DFT results

compound  space group  observed  functional  result
chalcopyrite InCuS2  I-42d, no. 122  Debye temperature = 273 K (chalcopyrite, low-temperature limit, T to 0 K)  PET-OMAD-S (machine-learned potential)  elastic constant C44 34.74 GPa; Poisson's ratio (Hill average) 0.360; longitudinal speed of sound in a polycrystal 4.594 km/s; transverse speed of sound in a polycrystal 2.147 km/s; elastic Debye temperature 261.9 K
HfZr2AlC4  Pmmm  -  GGA-PBEsol  elastic Debye temperature 592.1 K